First-principles data

Formula & Space group & System & Theory & Volume per atom [Å³/atom] \\
\hline
Zr2AsPTeSe & Cm & - & rev-vdW-DF2 & 21 \\
cubic VRu2Hg & Fm-3m, cubic & external pressure of 10 GPa & PBEsol & 14 \\
tetragonal BaAg2Se2 & I4/mmm, tetragonal & - & PBEsol & 24 \\
tetragonal ordered Ga0.5Al0.5P & P-4m2, tetragonal & -1.6% biaxial strain parallel to (110) & PET-OMat-S (machine-learned potential) & 20 \\
Ba4B2O6BrCl & P3m1 & - & MACE-MPA-0+D3(BJ) (machine-learned potential) & 21 \\
orthorhombic LaYMn2Rh2P4 & C222, orthorhombic & - & r²SCAN & 16 \\
Cd3S2Te & R3m & - & PBEsol & 28 \\
B2 IrAl & - & -2.25% strain applied along the [001] axis & PET-OMat-S (machine-learned potential) & 14 \\
cubic Cu2Si & Fm-3m, cubic & - & r²SCAN & 14 \\
pyrite-type magnesium peroxide & - & -2% biaxial strain parallel to (001) & PBEsol & 9 \\
rhombohedral Na2SrSnI6 & R3, rhombohedral & - & PBEsol+D3 & 38 \\
hexagonal RbAlPH & P6_3mc, hexagonal & -3% biaxial strain parallel to (0001) & HSE06 & 21 \\